First-principles data

## C8H12Br4CuN6 (P21/c, No. 14)
r2SCAN+rVV10 results
electron band mass: 33.00 m_e

## Co4AlSe8 (F-43m)
r2SCAN meta-GGA results
CIELAB lightness L*: 70
a* value: 0.00
colour coordinate b*: 7
CIELAB chroma C*: 7